Simulation summary

formula  symmetry  case  functional  remark  result
4H-SiC  -  Sn-on-C substitution, on the 2b site with 4 Si neighbours at a mean 1.88 Å, in the growth that favours it most, with chemical potentials relative to the elements of 0 eV for Sn and -0.59 eV for C  r2SCAN with HSE06 band edges  not converged with the cell's size; the defect may not keep this charge in a larger cell; an unsure finite-size correction; not checked against measurements  formation energy (charge +4, Fermi level at VBM) 6.26 eV
3R-MoS₂  #160  As-on-S substitution, on the 3a site with 3 Mo neighbours at a mean 2.40 Å, in the growth that favours it most, with chemical potentials relative to the elements of -0.19 eV for As and -1.23 eV for S  r2SCAN+rVV10 with HSE06 band edges  not checked against measurements  formation energy (charge -1, Fermi level at VBM) 1.04 eV; formation energy with the Fermi level at midgap 0.33 eV
ZrO2  P42/nmc  In on Zr's site, in the growth that favours it most, with chemical potentials relative to the elements of -2.98 eV for In and -8.96 eV for Zr  r2SCAN with HSE06 band edges  not checked against measurements  formation energy (charge -1, Fermi level at VBM) 3.09 eV; formation energy with the Fermi level at midgap 0.24 eV
ordered Hf₀.₅Zr₀.₅O₂  #4  W-on-Hf substitution, an ordered alloy, in the growth that favours it most, with chemical potentials relative to the elements of 0 eV for W and -5.11 eV for Hf  r2SCAN with HSE06 band edges  not checked against measurements  formation energy (charge -4, Fermi level at VBM) 20.26 eV; formation energy with the Fermi level at midgap 0.19 eV
rutile (TiO₂)  -  Ag in an interstitial position, in the growth that favours it most, with chemical potentials relative to the elements of 0 eV for Ag  r2SCAN with HSE06 band edges  a lower state may be missing; the guest may have taken a host atom's site; not checked against measurements  formation energy (charge +2, Fermi level at VBM) 0.11 eV; formation energy (charge +1, Fermi level at VBM) 1.59 eV; formation energy with the Fermi level at midgap 3.28 eV
wurtzite CdS  P63mc  H on S's site, in the growth that favours it most, with chemical potentials relative to the elements of -0.71 eV for H and -1.57 eV for S  r2SCAN+rVV10 with HSE06 band edges  not checked against measurements  formation energy (charge +1, Fermi level at VBM) 0.49 eV; formation energy (charge -1, Fermi level at VBM) 4.51 eV; formation energy with the Fermi level at midgap 1.61 eV
quartz (SiO₂)  #154  Hf-on-Si substitution, in the growth that favours it most, with chemical potentials relative to the elements of -2.59 eV for Hf and 0 eV for Si  r2SCAN with HSE06 band edges  not converged with the cell's size; not checked against measurements  formation energy (charge 0, Fermi level at VBM) 1.78 eV; formation energy (charge -1, Fermi level at VBM) 9.59 eV; formation energy (charge -2, Fermi level at VBM) 16.09 eV; formation energy with the Fermi level at midgap 1.78 eV
cubic BN  -  Ni-on-B substitution, in the growth that favours it most, with chemical potentials relative to the elements of 0 eV for Ni and -1.6 eV for B  r2SCAN with HSE06 band edges  not converged with the cell's size; an unsure finite-size correction; not checked against measurements  formation energy (charge -3, Fermi level at VBM) 20.19 eV
alpha-As₂Se₃  -  Al in an interstitial position, in the growth that favours it most, with chemical potentials relative to the elements of -2.13 eV for Al  r2SCAN+rVV10 with HSE06 band edges  a lower state may be missing; not converged with the cell's size; not checked against measurements  formation energy (charge +2, Fermi level at VBM) 0.79 eV
α-SnO  -  Cl in an interstitial position, in the growth that favours it most, with chemical potentials relative to the elements of -1.82 eV for Cl  r2SCAN+rVV10 with HSE06 band edges  an unsure finite-size correction; a lower state may be missing; not converged with the cell's size; not checked against measurements  formation energy (charge +1, Fermi level at VBM) 1.84 eV; formation energy with the Fermi level at midgap 1.98 eV
Si2ON2  Cmc21  K on Si's site, in the growth that favours it most, with chemical potentials relative to the elements of -1.05 eV for K and -1.6 eV for Si  r2SCAN with HSE06 band edges  not converged with the cell's size; an unsure finite-size correction; not checked against measurements  formation energy (charge +3, Fermi level at VBM) 7.91 eV; formation energy (charge -3, Fermi level at VBM) 18.27 eV
α-GeTe  -  O-on-Te substitution, in the growth that favours it most, with chemical potentials relative to the elements of -2.85 eV for O and -0.08 eV for Te  r2SCAN+rVV10 with HSE06 band edges  a lower state may be missing; not checked against measurements  formation energy (charge -2, Fermi level at VBM) 2.58 eV
bixbyite In₂O₃  #206  Sb-on-In substitution, on the 8a site with 6 O neighbours at a mean 2.18 Å, in the growth that favours it most, with chemical potentials relative to the elements of -0.22 eV for Sb and -1.34 eV for In  r2SCAN with HSE06 band edges  not checked against measurements  formation energy (charge +2, Fermi level at VBM) -5.05 eV; formation energy with the Fermi level at midgap -2.45 eV
β-Si₃N₄  -  Ti-on-Si substitution, in the growth that favours it most, with chemical potentials relative to the elements of -2.87 eV for Ti and -1.6 eV for Si  r2SCAN with HSE06 band edges  not checked against measurements  formation energy (charge 0, Fermi level at VBM) 1.38 eV; formation energy (charge -1, Fermi level at VBM) 5.28 eV; formation energy (charge -2, Fermi level at VBM) 10.72 eV; formation energy with the Fermi level at midgap 1.38 eV
rhombohedral YOF  R-3m  Si on F's site, in the growth that favours it most, with chemical potentials relative to the elements of -0.03 eV for Si and -5.55 eV for F  r2SCAN with HSE06 band edges  an unsure finite-size correction; not checked against measurements  formation energy (charge +5, Fermi level at VBM) -13.25 eV; formation energy (charge +4, Fermi level at VBM) -9.21 eV; formation energy (charge +3, Fermi level at VBM) -6.64 eV; formation energy (charge -4, Fermi level at VBM) 28.69 eV; formation energy (charge -5, Fermi level at VBM) 35.67 eV; formation energy with the Fermi level at midgap 3.32 eV
Al₇BN₈  #8  Ta-on-Al substitution, an ordered alloy, on the 4b site with 4 N neighbours at a mean 1.90 Å, with the pure elements as reservoirs  HSE06  a hybrid suits this metal reservoir poorly; not checked against measurements  formation energy (charge -3, Fermi level at VBM) 17.51 eV